DFT results

Compound	Symmetry	Case	Theory	Result	experiment
CoFe6V	#139	-	r2SCAN meta-GGA	calculated density 7.85 g/cm^3; energy above the lowest-energy combination of other phases 17 meV atom⁻¹; cohesive energy 4.78 eV/atom; density of states at the Fermi energy 0.41 per eV per atom	-
MoGeSi	P4/nmm	-	r2SCAN meta-GGA	calculated density 7.66 g/cm^3; energy above the lowest-energy combination of other phases 41 meV atom⁻¹; cohesive energy 5.00 eV/atom; density of states at the Fermi energy 0.08 per eV per atom	-
NiO3Pd2	#66	-	r²SCAN+U	calculated density 7.39 g/cm^3; energy above the lowest-energy combination of other phases 52 meV atom⁻¹	-
MgSc3Y4	#187	-	GGA-PBEsol	calculated density 3.91 g/cm^3; energy above the lowest-energy combination of other phases 96 meV atom⁻¹; density of states at the Fermi energy 1.98 per eV per atom	-
Al6Ca2Cu3Zn8	#63	-	r2SCAN meta-GGA	calculated density 5.32 g/cm^3; energy above the lowest-energy combination of other phases 10 meV atom⁻¹; cohesive energy 2.85 eV/atom; density of states at the Fermi energy 0.22 per eV per atom	-
TiPtSi	Pnma	no spin	HSE06 hybrid DFT	calculated density 10.27 g/cm^3	-
Ge6Y5	#65	-	r2SCAN meta-GGA	calculated density 5.95 g/cm^3; energy above the lowest-energy combination of other phases 45 meV atom⁻¹; cohesive energy 4.85 eV/atom; density of states at the Fermi energy 0.38 per eV per atom	-
bixbyite In2O3	#206	-	r²SCAN+rVV10	calculated density 7.10 g/cm^3; energy above the lowest-energy combination of other phases -530 meV atom⁻¹; cohesive energy 4.68 eV/atom	density = 7.18 g/cm³ (cubic, 298 K), cohesive energy = 2152 kJ/mol (cubic, atomization energy at 0 K)
AsCuKZn	#160	-	r²SCAN+rVV10	calculated density 4.37 g/cm^3; energy above the lowest-energy combination of other phases 337 meV atom⁻¹; cohesive energy 2.56 eV/atom; density of states at the Fermi energy 0.33 per eV per atom	-
Rb6Sn6Tl6Zn	#148	-	r2SCAN meta-GGA	calculated density 5.83 g/cm^3; energy above the lowest-energy combination of other phases 41 meV atom⁻¹; cohesive energy 2.20 eV/atom	-
Mg3Mn2Mo7N14OZn3	#156	-	r2SCAN meta-GGA	calculated density 7.16 g/cm^3; energy above the lowest-energy combination of other phases 16 meV atom⁻¹; cohesive energy 4.99 eV/atom	-
CaHMgN	#59	-	r2SCAN meta-GGA	calculated density 2.36 g/cm^3; cohesive energy 3.61 eV/atom	-